Simulation summary

HSE06 with spin–orbit coupling predicts that positive charge carriers (holes) in trigonal BiRhTeO6 (No. 163) has a thermopower at 600 K for a doping level of 1e+18 cm⁻³ of 719 uV/K, a thermopower at 600 K for a doping level of 1e+19 cm⁻³ of 521 uV/K, a thermopower at 600 K for a doping level of 1e+20 cm⁻³ of 323 uV/K and a thermopower at 600 K for a doping level of 1e+21 cm⁻³ of 131 uV/K.
r²SCAN with spin–orbit coupling predicts that electron carriers in orthorhombic GeAsS (No. 52) has a thermopower at 600 K for a doping level of 1e+18 cm⁻³ of -652 uV/K, a thermopower at 600 K for a doping level of 1e+19 cm⁻³ of -455 uV/K, a thermopower at 600 K for a doping level of 1e+20 cm⁻³ of -264 uV/K and a thermopower at 600 K for a doping level of 1e+21 cm⁻³ of -102 uV/K.
r²SCAN with spin–orbit coupling predicts that electron carriers in monoclinic Cs2NaVO4 (No. 11) has a thermopower at 600 K for a doping level of 1e+18 cm⁻³ of -761 uV/K, a thermopower at 600 K for a doping level of 1e+19 cm⁻³ of -562 uV/K, a thermopower at 600 K for a doping level of 1e+20 cm⁻³ of -364 uV/K and a thermopower at 600 K for a doping level of 1e+21 cm⁻³ of -170 uV/K.
HSE06 with spin–orbit coupling gives holes in Ba2ScSbO6 (Fm-3m) a thermopower at 600 K for a doping level of 1e+18 cm⁻³ of 805 uV/K, a thermopower at 600 K for a doping level of 1e+19 cm⁻³ of 606 uV/K, a thermopower at 600 K for a doping level of 1e+20 cm⁻³ of 408 uV/K and a thermopower at 600 K for a doping level of 1e+21 cm⁻³ of 212 uV/K.
HSE06 with spin–orbit coupling gives positive charge carriers (holes) in orthorhombic Y3BiO7 (No. 63) a thermopower at 600 K for a doping level of 1e+18 cm⁻³ of 684 uV/K, a thermopower at 600 K for a doping level of 1e+19 cm⁻³ of 486 uV/K, a thermopower at 600 K for a doping level of 1e+20 cm⁻³ of 292 uV/K and a thermopower at 600 K for a doping level of 1e+21 cm⁻³ of 121 uV/K.
r²SCAN with spin–orbit coupling gives electron carriers in monoclinic silver carbonate (No. 11) (remark: The undoped crystal's own electrons and holes change the coefficient by 10 μV/K or more up to 10¹⁹ per cm³ at 900 K, and the second set's often at heavier doping and lower temperature too. Those values hang on the gap, and on giving electrons and holes the same relaxation time. r2SCAN usually makes a gap too narrow. HSE06 gives these bands a gap of 1.87 eV) a thermopower at 600 K for a doping level of 1e+18 cm⁻³ of -564 uV/K, a thermopower at 600 K for a doping level of 1e+19 cm⁻³ of -370 uV/K, a thermopower at 600 K for a doping level of 1e+20 cm⁻³ of -182 uV/K and a thermopower at 600 K for a doping level of 1e+21 cm⁻³ of -54 uV/K.
r²SCAN with spin–orbit coupling predicts that holes in SrSb2O4 (C2/m) has a thermopower at 600 K for a doping level of 1e+18 cm⁻³ of 694 uV/K, a thermopower at 600 K for a doping level of 1e+19 cm⁻³ of 496 uV/K, a thermopower at 600 K for a doping level of 1e+20 cm⁻³ of 301 uV/K and a thermopower at 600 K for a doping level of 1e+21 cm⁻³ of 140 uV/K.
HSE06 with spin–orbit coupling predicts that electron carriers in beta-vanadium pentoxide (No. 11) has a thermopower at 600 K for a doping level of 1e+18 cm⁻³ of -669 uV/K, a thermopower at 600 K for a doping level of 1e+19 cm⁻³ of -471 uV/K, a thermopower at 600 K for a doping level of 1e+20 cm⁻³ of -276 uV/K and a thermopower at 600 K for a doping level of 1e+21 cm⁻³ of -108 uV/K.
HSE06 with spin–orbit coupling gives electron carriers in monoclinic AgGa(SeO4)2 (No. 12) a thermopower at 600 K for a doping level of 1e+18 cm⁻³ of -473 uV/K, a thermopower at 600 K for a doping level of 1e+19 cm⁻³ of -278 uV/K and a thermopower at 600 K for a doping level of 1e+20 cm⁻³ of -110 uV/K.
HSE06 with spin–orbit coupling predicts that positive charge carriers (holes) in I-copper tungsten sulfide has a thermopower at 600 K for a doping level of 1e+18 cm⁻³ of 691 uV/K, a thermopower at 600 K for a doping level of 1e+19 cm⁻³ of 494 uV/K, a thermopower at 600 K for a doping level of 1e+20 cm⁻³ of 301 uV/K and a thermopower at 600 K for a doping level of 1e+21 cm⁻³ of 136 uV/K.
r²SCAN with spin–orbit coupling predicts that positive charge carriers (holes) in rhombohedral Ba2Sr(PO4)2 (No. 166) has a thermopower at 600 K for a doping level of 1e+18 cm⁻³ of 776 uV/K, a thermopower at 600 K for a doping level of 1e+19 cm⁻³ of 578 uV/K, a thermopower at 600 K for a doping level of 1e+20 cm⁻³ of 381 uV/K and a thermopower at 600 K for a doping level of 1e+21 cm⁻³ of 190 uV/K.
HSE06 with spin–orbit coupling predicts that electrons in breyite (CaSiO3) (P-1) has a thermopower at 600 K for a doping level of 1e+18 cm⁻³ of -491 uV/K, a thermopower at 600 K for a doping level of 1e+19 cm⁻³ of -296 uV/K and a thermopower at 600 K for a doping level of 1e+20 cm⁻³ of -122 uV/K.
r²SCAN with spin–orbit coupling predicts that electron carriers in gallium arsenide has a thermopower at 600 K for a doping level of 1e+18 cm⁻³ of -232 uV/K, a thermopower at 600 K for a doping level of 1e+19 cm⁻³ of -122 uV/K and a thermopower at 600 K for a doping level of 1e+20 cm⁻³ of -130 uV/K.
r²SCAN with spin–orbit coupling gives electrons in elpasolite Rb2NaYF6 (Fm-3m) a thermopower at 600 K for a doping level of 1e+18 cm⁻³ of -497 uV/K, a thermopower at 600 K for a doping level of 1e+19 cm⁻³ of -301 uV/K and a thermopower at 600 K for a doping level of 1e+20 cm⁻³ of -126 uV/K.
r²SCAN with spin–orbit coupling predicts that positive charge carriers (holes) in rhombohedral YScN2 (No. 166) (remark: The undoped crystal's own electrons and holes change the coefficient by 10 μV/K or more up to 10¹⁹ per cm³ at 600 K and up to 10¹⁹ at 900 K, and the second set's often at heavier doping and lower temperature too. Those values, of which some even have their sign reversed, hang on the gap, and on giving electrons and holes the same relaxation time. r2SCAN usually makes a gap too narrow. HSE06 gives these bands a gap of 0.94 eV) has a thermopower at 600 K for a doping level of 1e+18 cm⁻³ of 52 uV/K, a thermopower at 600 K for a doping level of 1e+19 cm⁻³ of 380 uV/K, a thermopower at 600 K for a doping level of 1e+20 cm⁻³ of 217 uV/K and a thermopower at 600 K for a doping level of 1e+21 cm⁻³ of 76 uV/K.
r²SCAN with spin–orbit coupling predicts that positive charge carriers (holes) in monoclinic ordered YAgTe0.5Se1.5 (No. 8) has a thermopower at 600 K for a doping level of 1e+18 cm⁻³ of 490 uV/K, a thermopower at 600 K for a doping level of 1e+19 cm⁻³ of 295 uV/K, a thermopower at 600 K for a doping level of 1e+20 cm⁻³ of 129 uV/K and a thermopower at 600 K for a doping level of 1e+21 cm⁻³ of 77 uV/K.